First-principles data

1. Ni₂AsSb in P6̄m2, at 8 GPa: DFT-PBE lowest optical phonon at the zone centre (negative if imaginary) 134.5 cm⁻¹
2. GeSi3 in R3m, -1.2% biaxial strain in the (0001) plane: GFN1-xTB (tight binding) lowest optical phonon at the zone centre (negative if imaginary) 78.53 cm⁻¹
3. SnZr₃Ba₄O₁₂ in P4/mmm, +2% biaxial strain in the (001) plane: MACE-MPA-0 (machine-learned potential) lowest optical phonon at the zone centre (negative if imaginary) 47.53 cm⁻¹
4. NiPtCoCu in Pmmm: PET-OMat-S (machine-learned potential) lowest optical phonon at the zone centre (negative if imaginary) 127.8 cm⁻¹
5. marcasite-type osmium diphosphide in Pnnm, +2% uniaxial strain along [100], other dimensions held: DFT-r2SCAN lowest optical phonon at the zone centre (negative if imaginary) 151.3 cm⁻¹
6. Sn₂PbSSe₂ in P3̄m1, -3.6% biaxial strain in the (11-20) plane: RPBE lowest optical phonon at the zone centre (negative if imaginary) -38.45 cm⁻¹
7. Ga₄InN₅ in Imm2: SevenNet-l3i5 (machine-learned potential) lowest optical phonon at the zone centre (negative if imaginary) 95.63 cm⁻¹
8. ScInN2 in P4/mmm, +3.6% uniaxial strain along [110]: DFT-r2SCAN lowest optical phonon at the zone centre (negative if imaginary) 64.10 cm⁻¹